Computed values

crystal & space group & case & method & remark & result & experiment \\
\hline
Gd2SCl4 & C2/c & (001) surface, 10.3 Å film & DFT (r2SCAN) & - & net spin moment 2.00 Bohr magnetons per atom & - \\
trigonal Zr₃CoAl₃Sn₂ & P31m & neutral Al vacancy, supercell size: 27 atoms, reference: pure elements & DFT (PBEsol) & - & energy of formation 1.95 eV & - \\
monoclinic InSbSTe₂ & Pm & - & HSE06+D3 & - & unit cell dimension a 7.064 Å; unit cell dimension b 4.116 Å; lattice constant c 10.22 Å; D_calc 6.032 g cm⁻³; mean nearest-neighbor separation 2.787 Å; conventional-cell β 104.1 degrees & - \\
tetragonal Mg₂NbPd₃ & P4/mmm & - & SG4 & - & density of electronic states g(E) within roughly 0.2 eV on either side of the Fermi level 0.413 states/eV per atom & - \\
cubic TaMnCo₂ & Fm3̄m & vanadium replacing Mn, 1/8 substitution & MACE-MPA-0 (machine-learned potential) & - & energy of substitution 0.36 eV & - \\
hexagonal Co₄PtNi & P6/mmm & neutral Pt vacancy, supercell of 36 atoms & DFT (r2SCAN) & doubtful & total spin moment m_s of the cell 53.64 μ_B & - \\
Hf2B3 & Cmcm & (100) surface, 6.9 Å film & optPBE-vdW & - & WF 4.69 eV & - \\
orthorhombic PdGa₃ & Cmcm & - & MS1 & - & density of electronic states g(E) within roughly 0.2 eV on either side of the Fermi level 0.235 states/eV per atom & - \\
tetragonal Ir₄CuAl₅(110) surface & P4/mmm & 8.4 Å thick film & SOGGA & doubtful: it includes the strain energy of another functional's geometry & γ_surf 2.17 J m-2 & - \\
tetragonal SrZn₂InGa(100) surface & I4mm & 6.6 Å thick film & r2SCAN+SOC & doubtful & density of electronic states g(E) within roughly 0.2 eV on either side of the Fermi level 0.446 states/eV per atom & - \\
tetragonal Pd₅CuAs & P4/mmm & neutral Pd on the Cu site, supercell size: 28 atoms, reference: pure elements & r2SCAN-L & doubtful: it includes the strain energy of another functional's geometry & energy of formation 0.23 eV & - \\
cubic Fr₂CoF₆ & Fm3̄m & Cs replacing Fr, 25% Cs substitution & DFT (PBEsol) & - & density of electronic states g(E) within roughly 0.4 eV on either side of the Fermi level 0.483 states/eV per atom; degree of spin polarisation around E_F -91.14 %; total spin moment m_s of the cell 2 μ_B; maximum site-projected spin moment 0.771 μ_B & - \\
monoclinic ordered Cu₂ZnSn₀.₅Ge₀.₅Se₄ & C2 & - & DFT (PBEsol) & - & calculated band gap E_g 0.00 eV & - \\
trigonal ordered Ga₀.₂₅Al₀.₇₅As₀.₇₅Sb₀.₂₅(112̄0) surface & P3m1 & 8.2 Å thick film & DFT-LDA & - & ionization potential (IP) 5.29 eV & - \\
trigonal SrPtTeO₆ & P312 & - & r2SCAN+rVV10 & - & directionally averaged hole effective mass (harmonic mean) 3.242 m_0 & - \\
orthorhombic copper zinc silicon selenide & Pmn2₁ & Te replacing Cu, 1/8 substitution & hybrid DFT (HSE06) & doubtful: this method may have relaxed the cell to another structure than the given one & calculated largest eigenvalue gap in the neighborhood of the Fermi level 1.133 eV & undoped Cu2ZnSiSe4 (wurtz-stannite, Pmn21): band gap = 2.2 eV (indirect, E parallel to c, extrapolated to 0 K) \\